First-principles data

We ran RPBE on rescaled r2SCAN geometries on a free-standing 0.67 nm thick (100) film of NbP (I41md) (4 atomic layers, with 2.6 N atoms/nm² adsorbed in an ordered layer on the top face) (remark: functionals differ widely on its moments) and found that its density of states at the Fermi level (per atom of the conductor) is 0.764 states/(eV atom).
We ran LDA on PBEsol geometries on randomly distributed W_Ti substitutional defects in titanium disilicide (Fddd) (36% of Ti sites, equivalent to 11.9 per 100 total lattice sites) and found that its density of states at the Fermi level is 0.35 states/(eV atom).
We ran LDA on PBEsol geometries on randomly distributed Al_Zr substitutional defects in Zr₃Al (Pm3̄m) (8% of Zr sites, equivalent to 5.8 per 100 total lattice sites) and found that its density of states at the Fermi level is 0.75 states/(eV atom).
We ran LDA on PBEsol geometries on randomly placed La atoms on Si sites in LaSi2 (I41/amd) (6.2 per 100 lattice sites, or 9% of the Si sites) (remark: from only two cells; the lattice partly rebuilt itself on relaxing; a cell changed shape, which a film might not allow) and found that its density of states at the Fermi level is 0.55 states/(eV atom).
We ran RPBE on rescaled r2SCAN geometries on a free-standing [100] NW (diameter 0.59 nm) of triniobium aluminide (Pm3̄n) (8-atom Al₂Nb₆ repeat unit) (remark: functionals differ widely on its moments) and found that its density of states at the Fermi level is 1.19 states/(eV atom).
When randomly distributed Ar_Al substitutional defects in nickel monoaluminide (Pm3̄m) (6% of Al sites, equivalent to 2.8 per 100 total lattice sites) is calculated with LDA on PBEsol geometries (remark: many defects may have changed form on relaxing), the density of states at the Fermi level is 0.41 states/(eV atom).
We ran r2SCAN on PBEsol geometries on randomly placed interstitial N atoms in Nb (Im-3m) (6.0 per 100 lattice sites) and found that its density of states at the Fermi level is 1.1 states/(eV atom).
We ran r²SCAN on a free-standing [100] NW (diameter 0.76 nm) of Cu₃Al (Pmmn) (stoichiometry Al₄Cu₁₂, 16 atoms per cell along the wire, b longer than a) and found that its density of states at the Fermi level is 0.211 states/(eV atom).